When the monoclinic ordered GeS0.2Te0.8 (010) surface (Cm, monoclinic) (8.2 Å film) is calculated with HSE06@PBE, the valence band maximum below the vacuum level is 4.83 eV. When the orthorhombic ZnHgMgTe3 (100) surface (Imm2, orthorhombic) (4.5 Å film) is calculated with DFT-PBE, the valence band maximum below the vacuum level is 5.19 eV. When a (110) film of thorium silicate (about 13 Å thick) is calculated with DFT (LDA), the valence band maximum below the vacuum level is 7.36 eV. We ran DFT (LDA) on the orthorhombic Ca2Sr2SiGe (100) surface (Pmn21, orthorhombic) (7.4 Å film) and found that its valence band maximum below the vacuum level is 3.21 eV. We ran PBE+D3(BJ) on a sheet of hexagonal hafnium diselenide (P63/mmc, hexagonal) (1 layer) and found that its valence band maximum below the vacuum level is 6.33 eV. We ran DFT-PBE on a sheet of chromium tribromide and found that its valence band maximum below the vacuum level is 6.27 eV. We ran PBEsol+D3(BJ) on the (11-20) surface of Cd4HgS5 (R3m) (6.2 Å film) and found that its valence band maximum below the vacuum level is 5.67 eV. When a sheet of monoclinic ordered W0.75Mo0.25S2 (Cm, monoclinic) (1 layer) is calculated with DFT (LDA), the valence band maximum below the vacuum level is 6.00 eV.